Pb2BiF7 (No. 79), element: F, temperature: 800, vacancies: 0 | PET-MAD corrected by r²SCAN, by classical dynamics (remark: the mean slope of a curved Arrhenius plot, from simulated cells that differ widely) | activation energy of F's diffusion in the perfect crystal, in dynamics under a potential corrected by DFT: 0.58 eV